Calculated properties

A recoiling Mo atom in MoS2 (2H polytype, bonded to 6 S, 150-atom cell at 0 K, at r2SCAN+rVV10's lattice, kicked along [-0.32 1 -0.68 -0.47], 16° from pointing at a bonded neighbour, on a line that passes 0.7 Å from the S atom 2.3 Å ahead, one trajectory after a recoil of 22.6 eV) was studied in r²SCAN molecular dynamics, where its distance of the primary knock-on atom (PKA) from its initial position at 766.52 fs equals 0.84 angstrom and its distance of the primary knock-on atom (PKA) from its initial position at 1146.71 fs equals 0.16 angstrom.